RPA@PBEsol//r²SCAN+rVV10 run on acetylacetone (enol) adsorbed on amorphous HfO2 with 6.7 F per nm², coverage 0.84 per nm², intact (remark: not checked against measurements; one small patch, and a learned potential made the glass; the surface is metastable, as it has a lower form) finished: adsorption energy (negative if bound) = -1.50 eV
rev-vdW-DF2 run on surface decomposition of SiH₂Cl* to SiHCl* + H* on the Si termination of Mo₃Si(110) (remark: this method missed its lab check) finished: forward barrier Ea,fwd, referenced to the adsorbed reactant = 0.12 eV
scalar-relativistic MP2 run on neutral Kr atom interacting with a neutral Pb atom in vacuum, most stable electronic state found, E = 0 for the dissociated atoms (remark: not checked against measurements; lacks spin-orbit coupling, which matters here) finished: interatomic potential at 1.8 Å = 13.50 eV, interatomic potential at 2 Å = 6.618 eV, interatomic potential at 2.2 Å = 3.167 eV, interatomic potential at 2.4 Å = 1.436 eV, interatomic potential at 2.6 Å = 0.584 eV, interatomic potential at 2.8 Å = 0.181 eV
transition-state theory on HSE06-D3(BJ)//r²SCAN+rVV10 run on amorphous Al₂O₃ surface bearing 7.2 OH groups per nm², reaction [C4H10Si]H* + MoCl5 → [C4H10Si]MoCl4* + HCl at a full inhibitor layer of butylsilane (bound by SiH3(nBu) + H* → SiC4H11* + H2; 2.7 per nm²), less one molecule per cell,, 1.11 nm² supercell, gas pressure 10 Pa (remark: not checked against measurements; one patch of a glass that a learned potential made; the slab has a lower form; with estimated vibrations) finished: log10 of the forward rate constant from the adsorbed state (s⁻¹) at 400 °C = 6.2
r²SCAN+rVV10//rev-vdW-DF2 run on COH(a) → OH(a) + C(a) on Rh(111) precovered with 6.0 × 10¹⁴ O atoms/cm², in-plane cell area 1.01 nm² (remark: not checked against measurements; the slab's lower magnetic state isn't used) finished: reaction energy for separately adsorbed reactants and products = 1.00 eV
GGA-PBEsol run on Ru (P6₃/mmc), Zr_Ru at a basal <a>-type edge dislocation, b = 1/3⟨11-20⟩, ξ ∥ ⟨1-100⟩, gliding on (0001), periodic images of the defect 9.3 Å apart along the line (remark: the same calculation in r2SCAN missed its lab check in other metals) finished: dislocation binding energy Eb (Eb > 0 means attraction) = 2.12 eV
r²SCAN-D4//ωB97X-D3(BJ) run on gas-phase reaction HfI4 + Si(NH2)4 → Hf(NH2)I3 + SiI(NH2)3, second reactant: a molecular model of an amino group; surface modeled: silicon nitride (remark: not checked against measurements; the saddle lies below the separated products; another of the model's groups binds in the highest saddle, which may lie too low) finished: enthalpy of activation at 298 K (singlet pathway, from separated reactants) = -42.9 kJ/mol
r²SCAN run on GaN (P63mc), inversion domain boundary of the type IDB* on (10-10), under 2% compressive biaxial strain in the plane finished: expansion normal to the fault plane = 0.055 angstrom
r²SCAN run on 3C-SiC:Al (F-43m, 1.56% of C sites, [Al] = 7.6×10²⁰ cm⁻³), neutral dopants arranged periodically, fixed undoped r2SCAN cell, without spin-orbit interaction (remark: not checked against measurements) finished: calculated mean energy of the second-lowest majority-spin impurity band in the gap (above the valence band edge) = 1.14 eV, calculated bottom of the second-lowest majority-spin impurity band in the gap (above the valence band edge) = 1.02 eV, calculated top of the second-lowest majority-spin impurity band in the gap (above the valence band edge) = 1.28 eV, filling of the second-lowest majority-spin impurity band in the gap = 100 %, share on Al of the second-lowest majority-spin impurity band in the gap = 19 %, weight of the second-lowest majority-spin in-gap impurity band on the atoms neighboring Al = 28 %
RPBE ΔSCF on r²SCAN+rVV10 geometries run on bare Mo(110), Al atom (in AlCl; bonded to Cl, and to 4 Mo of the surface) of reacted AlCl3 (split into AlCl (on Mo) and 2 × Cl (on Mo)), coverage 0.89 per nm² (remark: not checked against measurements; other products may be lower) finished: XPS chemical shift of Al 2p3/2 vs. Al bonded to 3 Cl in AlCl₃(g) (adsorbate-free surface work function added) = -5.39 eV
r²SCAN+rVV10 run on fluorinated MgO(111), with 13.1 bridging F per nm², surface Mg atom (bonded to 3 F and 3 O; 1.0 Å below the surface's top heavy atom; one of 12 alike) finished: Mg-F bond distance = 1.96 angstrom, Mg-O bond distance = 2.10 angstrom
HSE06 on r²SCAN geometries run on a-InGaZnO (In:Ga:Zn = 1:1:2), Zn atom (with a share of the trapped electrons; neighbours O at 1.91, 1.95 and 2.02 Å; nearest metal In at 2.60 Å; 2.06 Å from the defect) at an O vacancy holding one H (charge -1; as H on metal; the missing O was bonded to 2 Ga and 1 Zn; nearest metals In at 1.8 Å, Zn at 2.1 Å, Ga at 2.7 Å, In at 3.0 Å and Ga at 3.1 Å) (remark: such values missed their lab check; a learned potential made the glass; it may ionize in a larger cell; metals trap two of the electrons, and in HSE06 such forms are almost never as stable as charge +1) finished: C_Q (e²qQ/h) of ⁶⁷Zn = 23.6 MHz, EFG asymmetry parameter η = 0.38
ωB97M-V//ωB97X-D3(BJ) run on reaction GeH₂FCl⁺(g) → GeH₂F(g) + Cl⁺(g) (remark: not checked against measurements) finished: ΔE_diss(0 K) = 5.70 eV
GGA-PBEsol run on interstitial H at the metastable form of the coincidence interface of Si-terminated NiSi2(111) with O-terminated α-quartz SiO2(0001), Γ = 1/0.88 atoms/nm², 7:4 interface supercell, twisted by 19.1°, SiO₂ lattice strained 2.4% and 2.4% (remark: not checked against measurements; an idealized interface, with no sites tried inside the SiO2; the partner has distorted; the clean interface may be only metastable) finished: segregation energy at the most stable site, relative to an interstitial site in bulk NiSi₂ (negative = favourable) = -1.57 eV
r²SCAN+rVV10 run on a shorted capacitor of tetragonal (P4mm) PbTiO3 (001) between Pt(001) electrodes, 21 cation planes thick, ending in PbO, fcc Pt strained to fit the film, abrupt single-domain model, at the interface that the polarization points toward (remark: not checked against measurements) finished: number of contacts from film Pb to electrode Pt, normalized by interface area = 6.6 per nm², length of the shortest contact between lead in the film and platinum in the electrode = 2.66 angstrom, mean interfacial bond length between film Pb and electrode Pt = 2.66 angstrom
a collision-limit estimate on ωB97M-V//PBE0-D3(BJ) with Lindemann falloff run on gas-phase reaction chd → cyclo[CH2CHCHCHCHCH] + H, chd: 1,3-cyclohexadiene (remark: not checked against measurements) finished: log k upper limit (base 10, k in s⁻¹) at 300 °C and 100 Pa N₂ = -11.9